DFT results

| crystal | space group | system | theory | result | observed |
|---|---|---|---|---|---|
| Mn₅PdS₈ (manganese palladium sulfide) | C2/m | - | r²SCAN | atomic volume 18.7 Å³ per atom | - |
| CaAg₂Ge₂ (calcium silver germanide) | I4/mmm | - | PBEsol | magnetic moment per atom 0.00 μB/atom | - |
| Hf₃TaN₂ (hafnium tantalum nitride) | Cmcm | - | r²SCAN | mass density 13.91 g/cc; decomposition energy (negative if stable) 102 meV per atom; E_coh per atom 7.34 eV atom⁻¹; electronic density of states at the Fermi level N(E_F) 0.34 per eV per atom | - |
| Ga₄Se₃S | P6₃mc | - | r2SCAN+D4 | static dielectric constant 8.7 | - |
| Ti₄CN | P2₁/c | (111̄)-oriented surface | r²SCAN | work function Φ 3.52 eV | - |
| AuSn₃Se₂ (gold tin selenide) | P3̄m1 | - | r2SCAN+rVV10, with independent particles | film extinction coefficient at 193 nm 1.77; film refractive index at 193 nm 1.02 | - |
| Pb₂O₅Se | C2/m | - | r²SCAN | G 16 GPa; E 42 GPa | - |
| Sc5Ir4Si10 | P4/mbm | - | r²SCAN | transport spin polarization (negative if minority spins dominate) 0.00 %; lowest Drude plasma frequency in any crystal direction 1.93 eV; ħω_p (largest principal component) 4.08 eV; resistivity–MFP product 24.2 10⁻¹⁶ Ω m²; resistivity times electron mean free path along the axis where the product is smallest 12.6 10⁻¹⁶ Ω m²; ρ_0λ along the worst transport axis 45.2 10⁻¹⁶ Ω m² | - |
| HfTaN | P4/nmm | - | Eliashberg theory (on r2SCAN's linear response, with PBEsol's spin-orbit correction) | ξ_0 (clean limit, r2SCAN + any SOC correction) 107 nm; λ × mean-squared phonon energy from r2SCAN (SOC correction included, if any) 577 meV²; electron-phonon-coupling-weighted log-average phonon energy 18.9 meV | - |
| AgIn₅S₈ (silver indium sulfide) | F4̄3m | - | r2SCAN+rVV10 | mass density 4.90 g/cc; decomposition energy (negative if stable) -21 meV per atom; E_coh per atom 3.66 eV atom⁻¹ | Ag0.5In2.5S4 (alloy, spinel, Fd-3m): density 4.92 g/cm³ (X-ray density) |
| FeCoSi (iron cobalt silicide) | Pnma | - | r²SCAN | E_f -0.26 eV atom⁻¹ | - |
| intermetallic Fe₉Co₇ | Pm3̄m | - | r2SCAN, quasi-harmonic to first order | mean linear thermal expansion coefficient at 300 K from r2SCAN 8.42 ppm/K; mean linear CTE (300–1000 K, r2SCAN) 9.0 ppm/K; r2SCAN-calculated mean Grüneisen constant at 300 K 1.55; isochoric temperature derivative of pressure at 300 K from r2SCAN 5.05 MPa/K | - |
| Sc4P3S | Cmmm | - | r²SCAN | G 74 GPa; E 179 GPa | - |
| ScInTe₃ (scandium indium telluride) | Cmc2₁ | - | HSE06+D3 | direction-averaged LTC in the isotopically pure limit at 300 K (phonon BTE at the HSE06 level) 2.53 W/(m K) | - |
| Pd₅P (palladium phosphide) | C2/m | - | phonons alone in r2SCAN, at 300 K | electron mean free path λ at 300 K (r2SCAN, with any SOC correction) 7.3 nm; resistivity due to electron-phonon scattering at 300 K 19.35 μΩ-cm | - |
| intermetallic Ti₂CuIn | I4/mmm | - | r²SCAN | magnetic moment per atom 0.00 μB/atom | - |
| YCo₂B₂ (yttrium cobalt boride) | I4/mmm | - | r²SCAN | mass density 6.45 g/cc; decomposition energy (negative if stable) -48 meV per atom; E_coh per atom 5.70 eV atom⁻¹; electronic density of states at the Fermi level N(E_F) 0.30 per eV per atom | - |
| Sr₆ScAlB₆O₁₈ | R3̄ | - | r2SCAN0 | calculated minimum direct band gap 8.17 eV; mass density 4.25 g/cc; decomposition energy (negative if stable) -15 meV per atom | - |
| Ni4Ga3Ge | R3 | - | r²SCAN | G 75 GPa; E 194 GPa | - |
| Sr₄Hf₃TiO₁₂ (strontium hafnium titanium oxide) | P1̄ | - | PBE0 | calculated E_gap with SO coupling 5.12 eV; mass density 7.08 g/cc; decomposition energy (negative if stable) 14 meV per atom | - |
| La3YO6 | Ia-3 | (111) surface | r²SCAN | surface energy σ 0.78 J/m^2 | - |
| chalcopyrite GaAgTe₂ | - | - | r²SCAN | lattice thermal conductivity along the most conductive direction at 300 K (r2SCAN) 1.73 W/(m K) | - |
| intermetallic NaAg₃Ga₂ | P6/mmm | (303̄1)-oriented surface | r²SCAN | work function Φ 3.90 eV | - |
| intermetallic Sc₆Ru₅ | Immm | - | linear response in r2SCAN | electron-phonon coupling strength from r²SCAN with any correction for spin-orbit interaction 0.29 | - |